## hydroxylated monoclinic ZrO2(-111), with 4.5 bridging OH per nm², surface Zr atom (bonded to 6 O, and to O of the adsorbate; 1.8 Å below the adsorbate-free surface's top heavy atom) beside the adsorbed product of the step O-Zr(C5H5)(NMe2)2* + O3 → O-Zr(C5H5)(NMe2)(NMeCH2-OOOH)* (earlier: ZrCp(NMe2)3 binds at O-H and loses NMe2 as HNMe2), coverage 0.75 per nm²
r2SCAN ΔSCF on r2SCAN+rVV10 geometries results
remark: its lab check passed, but had no case like this; its calibration, in a metal, may not carry over; the product may have lower forms; less sure for a transition metal in a compound
core-level Zr 3d5/2 binding energy (from the vacuum level of the adsorbate-free surface, calibrated to one measured line): 186.33 eV